DFT results

Compound & Symmetry & Theory & Atomic volume [Å³/atom] \\
\hline
Li5H4F & C2/m & PBEsol & 8.0 \\